Computed values

Q: What does r²SCAN+rVV10 give for the reaction SiH4(g) → SiH3* + H* (dissociative adsorption; SiH3 goes to the Ge atom and H to the Si atom) at the two atoms of one dimer (bare Si and bare Ge) on otherwise H-saturated Si(001)(2×1) (A = 2.36 nm² per surface cell)?
A: The transition-state interatomic distance of the Si–Ge bond made in the reaction is 2.79 angstrom, the transition-state interatomic distance of the H–Si bond made in the reaction is 1.59 angstrom, the transition-state interatomic distance of the Si–H bond broken in the reaction is 1.77 angstrom and the lower limit of the transition-state imaginary frequency is 181 cm-1.

Task: estimate the HSE06 (relaxed in HSE06) result for O at an interstitial site in amorphous In-Ga oxide (In:Ga = 1:2 at. ratio) (site average) (remark: a learned potential made the glass; not checked against measurements, and a related check on crystals missed; the RPA puts such levels lower in energy).
Answer: (0/-2) defect level below the bottom of the conduction band 1.28 eV

Task: estimate the r²SCAN+rVV10 result for the reaction Mo(CO)6 → Mo(CO)5* + CO at a full inhibitor layer of butyltrihydroxysilane (bound by Si(nBu)(OH)3 + H* → SiC4H11O2* + H2O; 2.8 per nm²), less one molecule per cell, on amorphous SiO2 with 4.1 OH per nm² (1.45 nm² cell) (remark: not checked against measurements; one patch of a glass that a learned potential made; the slab has a lower form).
Answer: reaction energy before product desorption, relative to the separated reactants 0.35 eV

Q: What does r2SCAN give for an O atom (bonded to 1 Ga and 2 Zn; to 2 Ga and 2 Zn without the defect; 3.12 Å from the defect) at an O vacancy (charge 0; the missing O was bonded to 1 In, 1 Ga and 2 Zn; nearest metals Ga at 1.8 Å, In at 2.3 Å, Zn at 2.5 Å, Zn at 2.5 Å and Zn at 3.2 Å) in amorphous InGaZnO4 (remark: not checked against measurements; a learned potential made the glass; with the core hole its sign may differ)?
A: The initial-state O 1s core-level binding energy shift relative to the O average in the defect-free film is -0.08 eV and the initial-state O 1s core-level shift (CLS) from the same atom's binding energy in the pristine structure is -0.25 eV.

Q: What does r²SCAN+rVV10 give for the reaction O-H* + HfCp2Cl2 → O-Hf(C5H5)2Cl* + HCl (HfCp2Cl2 = dichlorobis(cyclopentadienyl)hafnium) on model native oxide of W: a-WO3, 4.1 OH nm⁻² (A = 1.46 nm² per cell) (remark: not checked against measurements; a structure isn't fully relaxed; one patch of a glass that a learned potential made)?
A: The reaction energy before product desorption, relative to the separated reactants is -0.83 eV, the reaction energy from the separated reactants to the separated products is -0.28 eV and the desorption energy E_des of the gas-phase product is 0.55 eV.

Q: What does r²SCAN+rVV10 give for a polar orthorhombic HfO2(001) thin film (space group Pca2_1) with cobalt-terminated CoSi2(001) top and bottom electrodes shorted together (monodomain ferroelectric 8 cation layers thick, CoSi2 (CaF2 structure) constrained to its in-plane lattice, abrupt interfaces, polarization with respect to Fm-3m fluorite) (remark: this method missed its lab check; the electrode is strained by up to 5.6%; includes any change in the interface's bonding)?
A: The n-type SBH difference between polarization states (away from minus toward the electrode) is -1.25 eV, the ferroelectric modulation of the electron barrier height after scaling to a thick film (polarisation away from minus towards the electrode) is -0.97 eV and the λ_eff is -0.078 angstrom.

Task: estimate the r²SCAN+rVV10 result for wurtzite-type AlN with beryllium substituted on 25% and tin on 25% of the cation sites (relaxed lattice parameters and positions (zero stress), one Al24Be12Sn12N48 SQS, no configurational averaging) (remark: this method missed its lab check).
Answer: piezoelectric coupling coefficient k_t^2 7.0 %

Q: What does r²SCAN-D4//ωB97X-D3(BJ) give for the gas-phase dissociative ionization e⁻ + 2-C5F8 → CF3CF2CCCF2⁺ + F + 2 e⁻ (parent molecule: octafluoro-2-pentyne)?
A: The reaction threshold energy from thermochemistry at 0 K is 13.27 eV.

Q: What does optB88-vdW//rev-vdW-DF2 give for CCHCH2CHCCHCH2CO(ads) → CCHCH2CHCCCH2CO(ads) + H(ads) on the Ir(111) surface (remark: not checked against measurements)?
A: The ΔE_rxn (species adsorbed separately) is -0.03 eV.

Q: What does r2SCAN give for N on Si's site next to interstitial O in diamond cubic Si (space group Fd-3m) (charge 0, C1 symmetry, local vibrational mode: the 4th highest of 4)?
A: The squared amplitude of the normalized mass-weighted eigenvector on a Si atom 1.64 Å from the defect O is 0.41, the squared amplitude of the normalized mass-weighted eigenvector on a Si atom 1.62 Å from the defect O is 0.39, the mode kinetic energy fraction on the defect O is 0.10, the mode kinetic energy fraction on the defect N is 0.05 and the squared amplitude of the normalized mass-weighted eigenvector on a Si atom 1.81 Å from the defect N is 0.03.

Q: What does rev-vdW-DF2//r²SCAN+rVV10 give for the reaction C2H4(g) → C2H4* (addition to dangling bonds; one C atom bonds to each site) at two neighbouring atoms of a step's edge (bare Si and bare Si) on stepped (000-1) surface of 4H-SiC (bilayer step height), all other surface sites capped by H (A = 2.62 nm² per surface cell) (remark: not checked against measurements; a structure isn't fully relaxed; its electronic state is in doubt)?
A: The reaction energy ΔE, separated reactants → product is -3.43 eV.

Q: What does DD-RSH-CAM give for interstitial O in zinc-blende AlAs (space group F-43m) (remark: a further charge may be stable; a lower state may be missing; this method missed its lab check)?
A: The most positive stable charge is 0.00 e and the lowest charge state that is stable is -2 e.

Task: estimate the ωB97M-V//ωB97X-D3(BJ) result for the gas-phase dissociative electron attachment e⁻ + B(OMe)3 → B(OMe)2 + OCH3⁻ (remark: not checked against measurements).
Answer: reaction threshold energy from thermochemistry at 0 K 4.33 eV

Task: estimate the rev-vdW-DF2//r²SCAN+rVV10 result for the reaction H* → H(g) (desorption of a radical) at a surface Ga atom at the trench's edge on otherwise adsorbate-free β2(2×4) GaAs(001) (one As neighbor left uncapped, A_cell = 2.55 nm²) (remark: not checked against measurements).
Answer: desorption reaction energy 1.81 eV

Task: estimate the transition-state theory on HSE06-D3(BJ)//r²SCAN+rVV10 result for the reaction SnCl4 → SnCl3* + Cl* on amorphous Al2O3 with 7.2 OH per nm² (1.11 nm² cell, gas at 10 Pa) (remark: r2SCAN+rVV10 missed its lab check on sticking probabilities; one patch of a glass that a learned potential made; other bonds change too; the slab has a lower form; with estimated vibrations).
Answer: common logarithm of the forward reaction rate coefficient (per second, from the adsorbed state) at 250 °C 5.5

Task: estimate the rev-vdW-DF2 result for Ti(OMe)4 adsorbed on bare NiAl(110) (intact molecule, surface coverage 1.08 nm^-2).
Answer: shortest Ti-Ni bond length between adsorbate and surface 2.31 angstrom